LiMnSeTe (Cm, #8), ε_[100] = -3%, uniaxial by PBEsol => N(E) within ~0.4 eV of E_F 0.289 states/eV per atom, largest atomic spin magnetic moment 3.859 μ_B, longitudinal stress in uniaxial tension (+) or compression (−) -1.046 GPa
InN₆Sc₄Y (C2/m, #12), +0.8% biaxial strain parallel to (001) by PBEsol (remark: doubtful) => electron effective mass 0.32 mₑ
ordered Cd₀.₅Hg₀.₅Te (P3m1, #156), +2% biaxial strain in (0001), no Poisson relaxation by LDA => lowest Γ-point phonon frequency excluding acoustic modes (imaginary reported as negative) 24.88 cm^-1
half-Heusler ScPdSb (F-43m), +2.25% biaxial strain in the (110) plane by PBEsol (remark: without LO-TO splitting) => top zone-centre optical mode 214 cm^-1
tetragonal bilayer strontium ruthenate, ε_[110] = -4.5%, uniaxial by PBEsol => N(E) within ~0.4 eV of E_F 0.533 states/eV per atom, DOS spin polarization near E_F 3.29 %, longitudinal stress in uniaxial tension (+) or compression (−) -6.580 GPa
GeTe, sheet, -1.5% biaxial strain in its plane by HSE06@PBE => ionization energy 3.86 eV
NbS₄Sc (P2/m, #10), +0.75% biaxial strain parallel to (100) by PBE+D3(BJ) => maximum first-shell bond length around scandium 2.569 Å, strain component in the direction normal to (100) -0.292 %
AlInN₃Sc (P3m1, #156) by PBE (remark: doubtful: it includes the strain energy of another functional's geometry) => formation energy per atom -0.81 eV atom⁻¹
N₈PbSi₅ (R3̄m, #166), cell parameters taken from GeSi₅N₈ by GFN1-xTB (tight binding) => shear modulus (VRH average) 173.3 GPa, E_Hill 429.2 GPa, stiffness matrix element C11 496.8 GPa, stiffness matrix element C12 136.8 GPa, stiffness matrix element C13 165.7 GPa
Sr₂NF (strontium nitride fluoride) (R3̄m, #166) by PBE => lowest Γ-point phonon frequency excluding acoustic modes (imaginary reported as negative) 101.9 cm^-1, average high-frequency dielectric constant 4.659, mean long-wavelength refractive index 2.159
ordered In₀.₂₅Ga₀.₇₅Te₀.₂₅Se₀.₇₅ (P3m1, #156), ε_[112̄0] = +3%, uniaxial by B3LYP (remark: doubtful: the step to a band edge, which was taken from another method's bands, may not hold here) => calculated energy band gap 0.48 eV
HfMg₄O₈Sn (P2/m, #10) by LDA (remark: doubtful: it includes the strain energy of another functional's geometry) => formation energy per atom -2.96 eV atom⁻¹